Relaxed structures from a DFT study of these cases:
- a Si vacancy with added 2 H near the interface of nitrided SiO2 on 4H-SiC(11-20)
- a Si vacancy near the interface of nitrided SiO2 on 4H-SiC(11-20)

They can include metastable forms and reference structures, such as a clean host or a free molecule. Learned potentials proposed many of the starting structures, and made any amorphous part.

A periodic cell (C68H6N12O60Si106, charge -2), relaxed in r2SCAN:
252
Lattice="10.6618 0 0 0 10.0772 0 0.2082 1.0451 27.3764" pbc="T T T"
Si 2.636 0.171 0.606
C 2.723 2.132 0.561
Si 0.947 2.883 0.642
Si 8.015 0.403 0.734
Si 9.951 5.387 0.689
Si 6.198 7.817 0.717
C 6.303 9.691 0.701
Si 6.266 2.855 0.787
N 0.877 4.646 0.849
Si 4.588 5.288 0.782
Si 0.937 7.842 0.777
N 1.005 9.606 0.846
N 7.853 2.154 0.904
N 6.213 4.608 0.893
N 4.622 7.041 0.9
N 10.009 7.139 0.894
C 0.04 2.129 2.13
C 8.934 4.669 2.121
C 7.206 7.173 2.148
C 3.619 9.661 2.126
Si 0.076 0.24 2.177
Si 5.376 0.265 2.206
C 5.346 2.148 2.242
Si 3.582 2.747 2.21
Si 8.91 2.779 2.182
C 3.583 4.644 2.217
Si 1.819 5.274 2.21
Si 7.163 5.285 2.203
C 1.875 7.155 2.218
Si 3.647 7.754 2.214
Si 8.98 7.801 2.186
C 8.963 9.703 2.155
Si 2.719 0.221 3.72
Si 8.069 0.25 3.744
C 2.692 2.12 3.724
C 8.063 2.154 3.748
Si 0.917 2.754 3.731
C 0.935 4.647 3.746
Si 9.821 5.285 3.735
C 9.831 7.187 3.745
Si 6.298 7.801 3.739
C 0.938 9.689 3.737
C 6.286 9.694 3.725
Si 6.27 2.769 3.77
C 6.285 4.663 3.755
Si 4.494 5.277 3.77
C 4.517 7.178 3.762
Si 0.958 7.796 3.762
Si 0.06 0.242 5.293
Si 5.394 0.242 5.283
C 0.049 2.136 5.272
C 5.38 2.138 5.284
Si 3.599 2.754 5.286
Si 8.937 2.764 5.299
C 3.604 4.644 5.286
C 8.939 4.654 5.271
Si 1.827 5.276 5.295
Si 7.163 5.286 5.299
C 1.841 7.173 5.284
C 7.176 7.18 5.267
Si 3.621 7.799 5.3
Si 8.95 7.803 5.294
C 3.614 9.688 5.261
C 8.945 9.692 5.275
C 2.716 2.135 6.815
C 8.047 2.141 6.825
Si 0.94 2.76 6.829
Si 6.269 2.764 6.835
C 0.942 4.649 6.82
C 6.274 4.653 6.822
Si 4.497 5.281 6.837
Si 9.83 5.284 6.829
C 4.503 7.176 6.822
C 9.837 7.178 6.816
Si 0.952 7.8 6.834
Si 6.28 7.803 6.819
C 0.947 9.689 6.823
C 6.277 9.691 6.807
Si 2.724 10.318 6.828
Si 8.054 10.322 6.832
C 5.381 2.138 8.348
C 1.842 7.176 8.349
C 7.17 7.18 8.329
C 10.712 2.137 8.354
Si 3.606 2.762 8.376
Si 8.935 2.761 8.383
C 3.608 4.65 8.356
C 8.939 4.651 8.354
Si 1.834 5.282 8.372
Si 7.164 5.288 8.372
Si 3.619 7.8 8.383
Si 8.944 7.802 8.365
C 3.612 9.69 8.354
C 8.944 9.692 8.355
Si 5.39 10.321 8.368
Si 10.72 10.32 8.384
C 2.712 2.135 9.902
C 8.045 2.139 9.911
Si 0.94 2.758 9.91
Si 6.261 2.77 9.903
C 0.941 4.647 9.892
C 6.278 4.651 9.89
Si 4.503 5.287 9.913
Si 9.827 5.284 9.909
C 4.512 7.18 9.898
C 9.842 7.177 9.877
Si 0.954 7.799 9.902
Si 6.286 7.804 9.889
C 0.948 9.689 9.915
C 6.28 9.691 9.878
Si 2.731 10.314 9.926
Si 8.051 10.319 9.919
C 7.232 7.147 11.34
C 10.715 2.132 11.436
C 5.372 2.17 11.402
C 8.933 4.642 11.438
C 3.618 4.654 11.424
Si 1.846 5.288 11.433
C 1.836 7.187 11.402
Si 8.966 7.809 11.431
C 3.614 9.7 11.448
C 8.946 9.697 11.442
Si 3.603 2.778 11.45
Si 8.931 2.754 11.477
Si 7.152 5.284 11.452
Si 3.663 7.787 11.505
Si 5.42 10.321 11.459
Si 10.717 10.311 11.482
H 6.657 7.559 12.178
C 6.301 9.851 12.938
C 2.675 2.152 13.028
C 8.056 2.153 13.043
Si 0.908 2.733 13.007
Si 6.254 2.759 12.986
C 0.936 4.638 12.973
C 6.272 4.666 13.021
Si 9.848 5.293 12.956
Si 4.479 5.351 12.996
C 4.442 7.133 12.993
C 9.881 7.178 12.957
Si 0.997 7.787 12.984
Si 2.72 10.338 12.999
Si 8.023 10.296 13.015
C 0.955 9.683 13.07
H 6.615 7.599 14.144
N 10.601 2.011 14.326
N 5.22 2.184 14.283
N 3.488 4.63 14.318
N 1.955 7.134 14.298
Si 5.365 10.463 14.319
Si 1.896 5.392 14.411
Si 3.607 7.814 14.413
N 9.018 9.586 14.359
Si 9.017 2.776 14.524
Si 3.649 2.893 14.459
Si 7.247 5.351 14.486
N 7.411 7.077 14.518
Si 8.967 7.823 14.466
C 3.658 9.693 14.47
Si 10.599 10.335 14.543
C 9.02 4.673 14.554
H 3.142 10.048 15.371
O 6.323 10.152 15.597
O 0.948 5.101 15.742
O 9.772 7.125 15.747
H 8.447 2.279 15.8
O 6.46 4.811 15.815
Si 10.022 5.506 15.897
O 4.162 7.325 15.894
O 3.119 2.518 15.994
O 0.444 9.916 16.084
O 4.142 4.674 17.153
Si 5.734 5.019 17.212
Si 6.383 10.01 17.154
Si 3.32 3.31 17.395
O 9.555 5.066 17.405
Si 4.642 7.578 17.393
O 7.775 9.338 17.587
O 5.842 6.541 17.739
O 5.153 9.092 17.654
Si 0.531 9.968 17.699
O 6.413 1.381 17.84
O 1.897 3.576 18.099
O 0.381 1.431 18.156
O 6.38 3.994 18.289
O 1.952 9.432 18.274
O 4.196 2.484 18.508
O 3.446 7.325 18.471
O 10.085 9.144 18.582
Si 5.802 2.555 18.724
Si 0.94 2.659 19.013
Si 9.883 5.023 18.971
Si 8.527 9.288 18.997
O 0.447 6.04 19.32
Si 2.757 8.501 19.322
O 10.322 3.542 19.461
O 7.898 8.034 19.809
O 8.633 5.495 19.912
O 8.263 10.589 19.952
O 3.936 9.326 20.067
O 1.805 2.158 20.29
O 6.27 2.326 20.251
O 1.806 7.904 20.505
Si 0.675 6.788 20.735
Si 8.448 6.869 20.762
Si 7.196 1.205 20.954
O 9.915 7.399 21.241
Si 4.559 9.779 21.473
O 6.145 10.142 21.474
Si 2.35 1.83 21.75
O 3.743 1.035 21.866
O 1.05 5.714 21.904
O 7.482 6.629 22.035
O 8.052 1.961 22.119
O 1.174 0.972 22.481
O 4.304 8.581 22.536
O 2.647 3.163 22.634
O 9.689 4.114 22.645
O 7.01 4.222 22.94
Si 8.331 3.274 23.028
Si 0.187 5.157 23.158
Si 6.851 5.801 23.286
O 5.313 6.308 23.551
Si 4.944 7.884 23.837
O 10.182 6.365 23.974
O 6.396 8.534 24.056
Si 1.027 10.842 24.075
Si 2.316 3.391 24.199
O 1.204 4.544 24.248
O 10.138 10.717 24.444
O 1.916 9.586 24.526
O 8.591 2.788 24.562
O 7.694 5.986 24.669
O 1.648 2.059 24.828
O 8.889 8.261 25.045
O 7.563 10.525 25.007
O 3.604 3.747 25.09
Si 9.102 6.661 25.118
O 4.011 8.221 25.132
Si 8.897 1.336 25.195
Si 7.434 8.937 25.199
Si 2.856 9.172 25.776
Si 4.043 3.995 26.626
O 9.541 6.126 26.578
O 6.907 8.404 26.62
O 3.397 10.493 26.611
O 9.167 1.32 26.779
O 5.598 3.477 26.827
H 0.417 3.62 26.779
O 4.115 5.624 26.842
O 1.889 8.368 26.793
H 5.972 11.084 27.187

A periodic cell (C68H6N12O60Si106, charge -2), relaxed in r2SCAN:
252
Lattice="10.6618 0 0 0 10.0772 0 0.2082 1.0451 27.3764" pbc="T T T"
Si 2.635 0.171 0.603
C 2.721 2.134 0.56
Si 0.945 2.884 0.64
Si 8.014 0.405 0.731
Si 9.949 5.389 0.686
Si 6.197 7.819 0.715
C 6.301 9.693 0.699
Si 6.264 2.857 0.785
N 0.875 4.648 0.848
Si 4.586 5.29 0.781
Si 0.936 7.843 0.774
N 1.004 9.607 0.844
N 7.851 2.156 0.903
N 6.211 4.61 0.892
N 4.621 7.042 0.901
N 10.008 7.14 0.892
C 0.038 2.131 2.129
C 8.932 4.671 2.12
C 7.204 7.175 2.147
C 3.617 9.662 2.124
Si 0.075 0.241 2.174
Si 5.375 0.267 2.203
C 5.345 2.15 2.24
Si 3.58 2.748 2.208
Si 8.908 2.781 2.18
C 3.581 4.646 2.217
Si 1.817 5.276 2.208
Si 7.162 5.287 2.201
C 1.874 7.157 2.217
Si 3.645 7.756 2.212
Si 8.979 7.802 2.183
C 8.961 9.704 2.153
Si 2.717 0.223 3.718
Si 8.067 0.252 3.741
C 2.69 2.122 3.723
C 8.061 2.155 3.746
Si 0.915 2.756 3.729
C 0.933 4.649 3.744
Si 9.819 5.287 3.734
C 9.829 7.189 3.743
Si 6.297 7.803 3.738
C 0.936 9.691 3.735
C 6.284 9.696 3.723
Si 6.268 2.771 3.768
C 6.283 4.665 3.754
Si 4.492 5.279 3.769
C 4.516 7.18 3.762
Si 0.956 7.798 3.76
Si 0.058 0.244 5.291
Si 5.392 0.244 5.28
C 0.046 2.138 5.27
C 5.378 2.14 5.282
Si 3.596 2.756 5.284
Si 8.934 2.766 5.298
C 3.602 4.646 5.287
C 8.937 4.656 5.269
Si 1.824 5.277 5.294
Si 7.161 5.288 5.297
C 1.84 7.175 5.282
C 7.175 7.182 5.267
Si 3.62 7.801 5.299
Si 8.949 7.805 5.291
C 3.612 9.691 5.259
C 8.943 9.694 5.273
C 2.712 2.139 6.814
C 8.044 2.142 6.823
Si 0.936 2.761 6.827
Si 6.266 2.766 6.832
C 0.94 4.65 6.819
C 6.273 4.656 6.82
Si 4.496 5.283 6.837
Si 9.827 5.285 6.828
C 4.504 7.179 6.823
C 9.836 7.179 6.813
Si 0.95 7.801 6.831
Si 6.281 7.806 6.819
C 0.945 9.691 6.821
C 6.274 9.693 6.805
Si 2.721 10.321 6.825
Si 8.051 10.324 6.83
C 5.377 2.142 8.344
C 1.845 7.177 8.346
C 7.169 7.183 8.332
C 10.708 2.138 8.352
Si 3.603 2.764 8.374
Si 8.93 2.762 8.383
C 3.606 4.654 8.359
C 8.936 4.652 8.353
Si 1.83 5.283 8.371
Si 7.162 5.291 8.372
Si 3.619 7.805 8.378
Si 8.945 7.803 8.365
C 3.608 9.694 8.353
C 8.941 9.692 8.354
Si 5.388 10.326 8.364
Si 10.715 10.32 8.381
C 2.705 2.141 9.9
C 8.038 2.139 9.909
Si 0.93 2.756 9.911
Si 6.257 2.775 9.9
C 0.937 4.645 9.89
C 6.276 4.658 9.888
Si 4.503 5.289 9.914
Si 9.822 5.28 9.911
C 4.51 7.186 9.904
C 9.852 7.174 9.869
Si 0.955 7.799 9.895
Si 6.289 7.815 9.894
C 0.944 9.688 9.913
C 6.274 9.698 9.874
Si 2.721 10.322 9.92
Si 8.048 10.32 9.92
C 7.244 7.145 11.329
C 10.706 2.126 11.433
C 5.362 2.18 11.396
C 8.928 4.634 11.439
C 3.61 4.663 11.432
Si 1.832 5.277 11.435
C 1.838 7.181 11.407
Si 8.98 7.8 11.428
C 3.604 9.708 11.445
C 8.938 9.69 11.44
Si 8.92 2.747 11.482
Si 3.595 2.778 11.452
Si 7.153 5.283 11.458
Si 3.62 7.814 11.462
Si 5.415 10.337 11.451
Si 10.706 10.306 11.483
H 6.824 7.584 12.237
C 6.278 9.847 12.923
C 2.664 2.147 13.027
C 8.044 2.144 13.044
Si 0.892 2.72 13.01
Si 6.251 2.767 12.988
C 0.927 4.627 12.967
C 6.27 4.675 13.021
Si 4.487 5.293 13.008
Si 9.833 5.288 12.967
C 4.431 7.151 13.023
C 9.871 7.17 12.95
Si 0.966 7.783 12.977
Si 2.704 10.337 13.002
Si 8.012 10.277 13.027
H 5.442 7.552 13.118
C 0.947 9.673 13.069
N 10.593 1.992 14.321
N 5.207 2.178 14.271
N 3.481 4.623 14.313
N 1.963 7.105 14.255
Si 5.364 10.458 14.316
Si 1.878 5.366 14.407
N 9.004 9.574 14.355
Si 9.012 2.773 14.53
Si 3.641 2.879 14.461
Si 7.261 5.427 14.501
N 7.385 7.078 14.512
Si 3.542 7.83 14.483
Si 8.884 7.782 14.482
C 3.644 9.694 14.48
Si 10.574 10.316 14.543
C 9.03 4.651 14.555
H 3.138 10.076 15.377
O 6.318 10.186 15.598
O 0.955 5.093 15.744
O 9.829 7.136 15.729
H 8.443 2.263 15.801
O 6.46 4.768 15.79
Si 10.019 5.515 15.888
O 4.105 7.311 15.927
O 3.111 2.515 15.993
O 0.447 9.904 16.079
O 4.153 4.662 17.143
Si 6.397 9.996 17.148
Si 5.752 4.995 17.187
Si 3.327 3.306 17.395
O 9.559 5.071 17.401
Si 4.658 7.555 17.408
O 5.17 9.07 17.642
O 7.793 9.33 17.576
O 5.859 6.517 17.718
Si 0.54 9.95 17.693
O 6.42 1.351 17.868
O 1.906 3.576 18.102
O 0.411 1.416 18.152
O 6.389 3.974 18.277
O 1.961 9.393 18.252
O 4.202 2.472 18.501
O 3.482 7.306 18.509
O 10.094 9.141 18.588
Si 5.808 2.543 18.724
Si 0.947 2.653 19.008
Si 9.887 5.017 18.964
Si 8.533 9.282 18.992
O 0.454 6.029 19.324
Si 2.765 8.49 19.325
O 10.323 3.531 19.446
O 7.902 8.027 19.802
O 8.64 5.486 19.911
O 8.266 10.581 19.951
O 3.929 9.341 20.065
O 1.81 2.159 20.291
O 6.273 2.329 20.255
O 1.81 7.899 20.507
Si 0.678 6.782 20.734
Si 8.452 6.862 20.756
Si 7.199 1.202 20.951
O 9.918 7.393 21.238
Si 4.559 9.783 21.471
O 6.146 10.142 21.472
Si 2.351 1.832 21.752
O 3.744 1.036 21.876
O 1.054 5.713 21.909
O 7.484 6.626 22.03
O 8.056 1.957 22.117
O 1.173 0.975 22.482
O 4.305 8.58 22.53
O 2.646 3.165 22.635
O 9.69 4.114 22.645
O 7.01 4.219 22.937
Si 8.331 3.272 23.024
Si 0.187 5.157 23.158
Si 6.852 5.799 23.28
O 5.314 6.307 23.547
Si 4.944 7.883 23.831
O 10.182 6.365 23.974
O 6.395 8.535 24.054
Si 1.026 10.842 24.074
Si 2.314 3.391 24.2
O 1.2 4.542 24.252
O 10.139 10.715 24.446
O 1.915 9.586 24.525
O 8.59 2.787 24.559
O 7.692 5.985 24.665
O 1.648 2.058 24.83
O 8.887 8.26 25.045
O 7.562 10.525 25.009
O 3.602 3.748 25.09
Si 9.1 6.66 25.115
O 4.011 8.221 25.128
Si 8.896 1.336 25.193
Si 7.432 8.936 25.197
Si 2.857 9.172 25.772
Si 4.042 3.996 26.625
O 9.537 6.126 26.578
O 6.904 8.403 26.619
O 3.397 10.493 26.611
O 9.166 1.323 26.778
O 5.596 3.479 26.826
H 0.415 3.622 26.777
O 4.113 5.625 26.842
O 1.89 8.369 26.792
H 5.97 11.085 27.185

A periodic cell (C68H6N12O60Si106, charge -2), relaxed in r2SCAN:
252
Lattice="10.6618 0 0 0 10.0772 0 0.2082 1.0451 27.3764" pbc="T T T"
Si 2.633 0.169 0.604
C 2.719 2.131 0.561
Si 0.943 2.881 0.641
Si 8.012 0.402 0.733
Si 9.947 5.386 0.687
Si 6.195 7.816 0.716
C 6.299 9.69 0.701
Si 6.262 2.853 0.788
N 0.873 4.644 0.849
Si 4.584 5.286 0.782
Si 0.934 7.84 0.774
N 1.002 9.604 0.846
N 7.849 2.153 0.906
N 6.209 4.606 0.894
N 4.619 7.039 0.9
N 10.006 7.137 0.893
C 0.036 2.127 2.13
C 8.93 4.668 2.121
C 7.202 7.171 2.148
C 3.615 9.659 2.125
Si 0.072 0.238 2.175
Si 5.372 0.263 2.206
C 5.342 2.147 2.243
Si 3.578 2.745 2.209
Si 8.906 2.777 2.182
C 3.579 4.642 2.217
Si 1.815 5.272 2.209
Si 7.159 5.284 2.202
C 1.871 7.153 2.217
Si 3.643 7.752 2.212
Si 8.976 7.799 2.185
C 8.958 9.701 2.155
Si 2.714 0.219 3.719
Si 8.065 0.248 3.743
C 2.688 2.118 3.724
C 8.059 2.152 3.748
Si 0.913 2.752 3.73
C 0.93 4.645 3.745
Si 9.817 5.284 3.734
C 9.826 7.185 3.745
Si 6.294 7.799 3.739
C 0.933 9.687 3.737
C 6.281 9.692 3.726
Si 6.265 2.767 3.77
C 6.281 4.661 3.755
Si 4.49 5.275 3.769
C 4.512 7.176 3.761
Si 0.953 7.794 3.761
Si 0.055 0.24 5.292
Si 5.389 0.24 5.283
C 0.044 2.134 5.272
C 5.376 2.135 5.285
Si 3.594 2.752 5.285
Si 8.932 2.762 5.299
C 3.599 4.641 5.285
C 8.934 4.652 5.27
Si 1.821 5.274 5.294
Si 7.158 5.284 5.298
C 1.836 7.171 5.283
C 7.17 7.178 5.269
Si 3.615 7.797 5.298
Si 8.945 7.8 5.294
C 3.608 9.686 5.261
C 8.939 9.69 5.276
C 2.71 2.133 6.816
C 8.042 2.138 6.826
Si 0.934 2.758 6.828
Si 6.264 2.762 6.835
C 0.937 4.646 6.819
C 6.27 4.651 6.82
Si 4.492 5.278 6.835
Si 9.825 5.282 6.829
C 4.498 7.174 6.819
C 9.83 7.176 6.816
Si 0.945 7.797 6.832
Si 6.274 7.799 6.821
C 0.941 9.687 6.823
C 6.271 9.688 6.81
Si 2.717 10.316 6.827
Si 8.048 10.32 6.833
C 1.835 7.174 8.346
C 7.162 7.178 8.334
C 5.376 2.135 8.351
C 10.708 2.135 8.354
Si 3.6 2.761 8.375
Si 8.931 2.76 8.382
C 3.604 4.648 8.354
C 8.935 4.648 8.354
Si 1.828 5.28 8.37
Si 7.159 5.285 8.371
Si 3.612 7.796 8.378
Si 8.937 7.797 8.368
C 3.604 9.688 8.354
C 8.937 9.688 8.359
Si 5.382 10.318 8.366
Si 10.713 10.318 8.384
C 2.708 2.135 9.904
C 8.041 2.134 9.911
Si 0.932 2.758 9.912
Si 6.262 2.769 9.901
C 0.937 4.644 9.89
C 6.274 4.646 9.886
Si 4.499 5.285 9.909
Si 9.824 5.279 9.912
C 4.503 7.178 9.892
C 9.835 7.174 9.876
Si 0.944 7.794 9.899
Si 6.276 7.796 9.898
C 0.939 9.687 9.915
C 6.271 9.689 9.885
Si 2.718 10.315 9.922
Si 8.049 10.316 9.922
C 7.235 7.137 11.336
C 10.707 2.128 11.438
C 5.379 2.17 11.418
C 8.934 4.631 11.44
C 3.619 4.656 11.421
Si 1.842 5.287 11.433
Si 7.158 5.277 11.449
C 1.827 7.185 11.394
Si 8.97 7.794 11.447
C 3.604 9.703 11.447
Si 5.382 10.346 11.425
Si 8.924 2.749 11.478
Si 3.595 2.783 11.456
Si 3.641 7.782 11.492
C 8.936 9.692 11.452
Si 10.714 10.307 11.487
H 6.697 7.425 12.244
C 8.03 2.14 13.048
C 2.669 2.156 13.029
Si 0.899 2.735 13.011
Si 6.257 2.817 12.991
C 0.938 4.638 12.968
C 6.279 4.691 13.016
Si 9.844 5.293 12.968
Si 4.494 5.369 12.988
C 4.436 7.155 12.969
C 9.884 7.176 12.958
Si 0.988 7.781 12.985
C 6.271 9.846 12.967
Si 2.71 10.342 13.004
Si 8.067 10.3 13.044
H 6.122 8.772 13.146
C 0.955 9.679 13.071
N 10.592 2.002 14.319
N 5.214 2.209 14.269
N 3.494 4.647 14.306
N 1.964 7.135 14.287
Si 1.896 5.397 14.409
Si 3.614 7.81 14.411
N 9.021 9.582 14.366
Si 5.326 10.532 14.383
Si 9.014 2.783 14.538
Si 3.636 2.917 14.455
Si 7.26 5.455 14.492
N 7.403 7.106 14.513
Si 8.912 7.78 14.49
C 3.656 9.701 14.479
Si 10.596 10.326 14.548
C 9.031 4.66 14.553
H 3.117 10.034 15.376
O 6.332 10.208 15.603
O 0.965 5.09 15.74
O 9.843 7.136 15.743
H 8.443 2.267 15.805
O 6.465 4.794 15.785
Si 10.034 5.513 15.889
O 4.143 7.319 15.892
O 3.128 2.528 15.989
O 0.458 9.918 16.083
O 4.158 4.676 17.144
Si 5.756 5.013 17.184
Si 6.402 10.005 17.16
Si 3.332 3.32 17.394
O 9.568 5.064 17.399
Si 4.658 7.564 17.379
O 5.169 9.082 17.629
O 7.798 9.34 17.579
O 5.86 6.532 17.723
Si 0.547 9.965 17.698
O 6.42 1.364 17.869
O 1.909 3.581 18.099
O 0.404 1.43 18.152
O 6.396 3.987 18.269
O 1.968 9.423 18.265
O 4.207 2.487 18.502
O 3.472 7.319 18.472
O 10.1 9.149 18.588
Si 5.813 2.559 18.725
Si 0.95 2.663 19.009
Si 9.892 5.024 18.963
Si 8.541 9.292 18.995
O 0.458 6.037 19.319
Si 2.775 8.495 19.315
O 10.33 3.542 19.455
O 7.909 8.039 19.806
O 8.644 5.497 19.907
O 8.271 10.593 19.949
O 3.95 9.328 20.059
O 1.813 2.163 20.289
O 6.281 2.342 20.255
O 1.822 7.9 20.499
Si 0.686 6.788 20.73
Si 8.459 6.871 20.755
Si 7.204 1.212 20.95
O 9.926 7.401 21.236
Si 4.567 9.783 21.465
O 6.152 10.15 21.469
Si 2.354 1.832 21.748
O 3.746 1.035 21.862
O 1.058 5.718 21.905
O 7.491 6.632 22.029
O 8.061 1.963 22.118
O 1.177 0.975 22.48
O 4.31 8.586 22.531
O 2.652 3.163 22.634
O 9.695 4.118 22.647
O 7.015 4.224 22.936
Si 8.336 3.277 23.026
Si 0.193 5.162 23.157
Si 6.857 5.804 23.278
O 5.318 6.311 23.544
Si 4.946 7.887 23.832
O 10.188 6.37 23.975
O 6.398 8.537 24.057
Si 1.027 10.844 24.073
Si 2.318 3.392 24.198
O 1.209 4.548 24.249
O 10.139 10.719 24.444
O 1.914 9.588 24.525
O 8.592 2.791 24.561
O 7.697 5.99 24.663
O 1.647 2.061 24.828
O 8.891 8.263 25.048
O 7.564 10.527 25.011
O 3.605 3.745 25.09
Si 9.104 6.663 25.115
O 4.011 8.222 25.127
Si 8.897 1.339 25.194
Si 7.435 8.938 25.2
Si 2.855 9.171 25.772
Si 4.041 3.993 26.626
O 9.538 6.125 26.577
O 6.906 8.403 26.621
O 3.395 10.491 26.611
O 9.166 1.323 26.779
O 5.595 3.475 26.828
H 0.413 3.618 26.778
O 4.112 5.622 26.842
O 1.888 8.368 26.791
H 5.968 11.082 27.188
